Calculated properties

HSE06 with spin–orbit coupling predicts that the In0.4375Al0.4375Ga0.125P0.625Sb0.375/In0.125Al0.875P0.5625Sb0.4375 heterojunction, (001) orientation, at the in-plane lattice constant of InP (remark: the electron barrier from the first layer into the second and hole barrier from the first layer into the second missed their lab checks) has a ΔEc (In0.125Al0.875P0.5625Sb0.4375 relative to In0.4375Al0.4375Ga0.125P0.625Sb0.375) of -0.140 eV.
r2SCAN+rVV10 gives Rb2IrBr5Cl in I4mm an unsigned on-site spin magnetic moment (Ir, w/ SOC) of 0.14 Bohr magnetons and a net μ_spin (SOC) of 0.26 μB per formula unit.
r²SCAN gives Os-189 Moessbauer spectrometry of GdOs2B2 in Fddd a quadrupole coupling eQV_zz at the Os site of 22.87 mm/s, a principal EFG component Vzz at the Os site of 32.1 ×10²¹ V/m² and a ηQ(Os) of 0.65.
r²SCAN predicts that ScPtSi in P-6m2 has a fraction of daylight transmitted by a 10-nm-thick film of 28 %.
r2SCAN with HSE06 band edges gives interstitial O (O_i) in Wadsley–Roth Nb9O21(PO4) in I-4 (optimal growth conditions for forming the defect) (remark: By its imaginary polar vibration the perfect crystal would distort at 0 K, and these numbers are for the undistorted form) a ΔEf(q = +2) with the Fermi energy at the VBM of 0.32 eV, a ΔEf(q = +1) with the Fermi energy at the VBM of 0.71 eV and a ΔEf(q = 0) with the Fermi energy at the VBM of 2.26 eV.
r2SCAN with spin–orbit coupling predicts that Mn3Pd4Sn in I4/mmm has a tin orbital moment m_orb for S ∥ c of 0.002 Bohr magnetons and a m_orb(Sn) for M ∥ a of 0.002 Bohr magnetons.
r²SCAN gives a neutral Hf vacancy (V_Hf) in Hf2AlC MAX phase in P6_3/mmc (Hf-rich regime) (remark: ends as Al on Hf's site beside a vacancy of Al) an energy of formation of 4.85 eV.
r²SCAN gives a substitutionally disordered alloy of Ru0.25Co0.75Si in P2_13 an E_mix of 29.0 meV atom⁻¹, a symmetric Margules parameter W of 0.309 eV per shared site, a net spin magnetic moment per atom of 0.13 μB per atom and a unit-cell volume increase over the Vegard value of 1.5 %.